{"formula": "SnTi2PbO6", "sg": "R3m, rhombohedral", "xc": "r2SCAN with the gap of HSE06, with independent particles", "thin-film extinction coefficient (k) at λ = 633 nm": 0.00, "633 nm refractive index (RI) of the film": 2.61}
{"formula": "A-site-ordered quadruple perovskite Ti4Hg3PbO12", "sg": "Im-3, cubic", "xc": "r2SCAN with the gap of HSE06, with independent particles", "thin-film extinction coefficient (k) at λ = 633 nm": 0.00, "633 nm refractive index (RI) of the film": 2.77}
{"formula": "Ti4Hg3SrO12", "sg": "Im-3, cubic", "xc": "r2SCAN with the gap of HSE06, with independent particles", "thin-film extinction coefficient (k) at λ = 633 nm": 0.00, "633 nm refractive index (RI) of the film": 2.63}
{"formula": "HgTiO3", "sg": "R-3c", "xc": "r2SCAN+rVV10 with the gap of HSE06, with independent particles", "thin-film extinction coefficient (k) at λ = 633 nm": 0.00, "633 nm refractive index (RI) of the film": 2.69}
{"formula": "Mo2WZrO8", "sg": "Cmc2_1, orthorhombic", "xc": "r2SCAN with the gap of HSE06, with independent particles", "thin-film extinction coefficient (k) at λ = 633 nm": 0.00, "633 nm refractive index (RI) of the film": 3.10}
{"formula": "Ti8Hg6PbSrO24", "sg": "R-3, rhombohedral", "xc": "r2SCAN with the gap of HSE06, with independent particles", "thin-film extinction coefficient (k) at λ = 633 nm": 0.00, "633 nm refractive index (RI) of the film": 2.58}
{"formula": "TlBiTi2O6", "sg": "R3m", "xc": "r2SCAN with the gap of HSE06, with independent particles", "thin-film extinction coefficient (k) at λ = 633 nm": 0.00, "633 nm refractive index (RI) of the film": 2.63}
{"formula": "Zn2BeTe3", "sg": "Cc", "xc": "r2SCAN with the gap of HSE06, with independent particles", "thin-film extinction coefficient (k) at λ = 633 nm": 0.00, "633 nm refractive index (RI) of the film": 2.87}
{"formula": "Bi7La9O16Se8", "sg": "Amm2, orthorhombic", "xc": "r2SCAN with the gap of HSE06, with independent particles", "thin-film extinction coefficient (k) at λ = 633 nm": 0.00, "633 nm refractive index (RI) of the film": 2.71}
{"formula": "tetragonal PbTiO3", "sg": "P4mm", "xc": "r2SCAN with the gap of HSE06, with independent particles", "thin-film extinction coefficient (k) at λ = 633 nm": 0.00, "633 nm refractive index (RI) of the film": 2.45}